Calculated properties

1. Cu3Rh2Pt in P3m1, on the lattice of Ru3Rh2Pt: HSE net spin moment 0.25 μB per atom
2. ordered ZnS0.2Se0.8 in R3m, +2.4% biaxial strain in the (11-20) plane: GGA-PBEsol unit-cell edge length c 49.48 Å, mass per unit volume 5.008 g/cm^3, nearest-neighbor distance averaged over all atoms 2.419 Å, minimum distance from S to its nearest neighbors 2.353 Å, first-shell S bond distance (max.) 2.423 Å, strain along the (11-20) plane normal -1.673 %
3. ZnGa3Si4 in Imm2, on the lattice of ZnGa3Al4: HSE calculated energy band gap 0.00 eV
4. HOF in P212121, at 4 GPa: rVV10 V/N 8.0 Å³/atom